Simulation summary

CNS2Y4 (space group No. 164) by r2SCAN meta-GGA -> N(E) within ~0.4 eV of EF 0.249 states/eV per atom